Within DFT-r2SCAN, the (10-11) surface of lithium niobium oxide LiNbO3 in No. 161 (stepped LiNbO3-type slab (16.9 Å thick, 5.50 × 9.11 Å cell, 94° between cell vectors), one of its two surfaces, O at 0.65 Å depth below the top atom) (remark: may depend on the slab's thickness; the slab may have begun to change phase, so it may depend on the thickness) is found to have a QTAIM atomic charge of -1.25 e and a shortest oxygen-niobium distance of 1.813 Å.

The (100) surface of titanium nitride Ti2N in No. 136 (anti-rutile-type structure, 19.7 Å slab, with a stepped cut in a cell of 3.02 × 9.87 Å, on one of the slab's two faces, for the N atom 1.48 Å below the outermost atom) was studied in DFT-r2SCAN (remark: r2SCAN probably overstates the clean faces' magnetism), where its QTAIM atomic charge equals -2.07 e, its shortest nitrogen-titanium distance equals 2.024 Å and its on-site magnetic moment m equals 0.02 μ_B.